First-principles data

monoclinic ordered ThNBr0.5Cl0.5 [P21/m] by r2SCAN => smallest first-neighbour distance of bromine 3.302 Å, longest Br bond length in the first coordination shell 4.209 Å
monoclinic Cs3BrI2 [C2/m] by PBEsol => smallest first-neighbour distance of bromine 3.715 Å, longest Br bond length in the first coordination shell 3.827 Å
ZnN4H8Br2 [C2/m] by r2SCAN => smallest first-neighbour distance of bromine 2.526 Å, longest Br bond length in the first coordination shell 2.526 Å
monoclinic Bi4AsO4Br [C2/m] by PBE => smallest first-neighbour distance of bromine 3.370 Å, longest Br bond length in the first coordination shell 4.260 Å